Simulation summary

Task: estimate the r²SCAN+rVV10 result for Tl3AgAu2Cl9 (P-3m1).
Answer: NN Au–Cl separation 2.50 Å, NN Ag–Cl separation 2.55 Å and NN Tl–Cl separation 3.46 Å

Task: estimate the DFT-r2SCAN result for BaAu(SeO3)2 (C2/c).
Answer: shear modulus of elasticity 12.8 GPa, elastic modulus 34.4 GPa, Poisson's ratio ν 0.35, crystal density 5.47 g/cm3, bulk modulus B 25.8 GPa and universal anisotropy index A^U 4.4